C7H5Br2NO2 (P-1) (under uniaxial strain of -1.5% in the [001] direction) was studied in HSE06+D3(BJ), where its calculated Eg (direct) equals 3.840 eV and its hole eff. mass (directional harmonic avg.) equals 2.881 m_e.

Within r²SCAN, Mg8SeTe7 (Pmm2) is found to have a volume of 33 Å³/atom.

Within EAM (force field), L10 titanium monoaluminide (+1.5% shear deformation between [110] and [001]) is found to have a strain-induced change in total energy of 1.083 meV atom⁻¹ and a τ_shear of 1.383 GPa.

Within PBEsol+U, a nanosheet of chromium(III) oxide chloride is found to have an electron affinity (EA) of 5.1 eV.

Within EAM (force field), Fe2Co3Pt2Ni (Pmm2) is found to have a G_Hill of 73.80 GPa, a modulus of elasticity (Hill average) of 199.6 GPa, a Poisson's ratio (Hill) of 0.352, a polycrystalline longitudinal elastic wave velocity vl of 4.947 km/s, a S-wave velocity of the polycrystalline material of 2.362 km/s and a Debye temperature from elastic constants of 349.7 K.

Within WC, TaCo (Pm-3m) (remark: not the ground state) is found to have a magnetic moment per atom of 0.8 Bohr magnetons per atom.

Pd3FePt4 (P4/mmm) was studied in PET-OMat-S (machine-learned potential), where its E_form equals -0.1 eV/atom.

Ba2PVN4 (P4mm) was studied in r²SCAN, where its cell parameter a equals 3.968 Å, its lattice constant c equals 7.683 Å, its D_calc equals 5.662 g/cm3 and its avg. NN distance rNN equals 2.057 Å.

C4H7I2NS2 (Cc) (+2.4% uniaxial strain along [010]) was studied in DSH+SOC, where its calculated energy band gap equals 4.1 eV.

Within r²SCAN, Al5P2AsSb2 (Cc) (remark: doubtful) is found to have an electron band mass of 0.32 m_e.

Within r²SCAN, Ga4As3Sb (P-43m) is found to have a calculated energy band gap of 0.4 eV. As measured, GaAs0.75Sb0.25 (alloy, F-43m) has a band gap of 1.08 eV (film, 300 K, photoemission).

Within MVS, D022 niobium trialuminide is found to have a reflectivity R(λ = 589 nm) of 53.64 %, a RI at 589 nm of 4.463, an extinction coefficient at 589 nm of 2.943, a RI at 193 nm of 2.347 and an extinction coefficient at 193 nm of 3.181.